DFT results

Compound	Case	Theory	Remark	Distance between the ruthenium solute and its closest aluminum neighbor [Å]	Distance between the ruthenium solute and its closest scandium neighbor [Å]	Bader charge of the ruthenium solute [e]	Voronoi polyhedral volume of the Ru solute atom [Å³]
Ru substituting for Al at the coincidence interface of Al3Sc(111) with Ru(0001)	most stable site, one solute atom per 0.87 nm², matched at 3:13 surface cells, rotated by 16.1°, Ru strained by 2.7% and 2.7%	r2SCAN	an idealized interface, with no sites tried inside the Ru	2.71	2.79	-2.35	16.0